When ZrTaP2 [P63/mmc] is calculated with r2SCAN, the bulk modulus K is 170 GPa. When cubic Cs₂MnF₆ [Fm3̄m, No. 225] is calculated with r2SCAN+rVV10, the theoretical smallest direct gap is 3.76 eV. We ran r2SCAN on orthorhombic CeOF₂ [Pnma, No. 62] and found that its shear modulus μ is 38 GPa and its elastic modulus is 96 GPa. When monoclinic CsFeGeO₄ [Cm, No. 8] is calculated with PBE, the net spin moment is 0.00 μ_B/atom.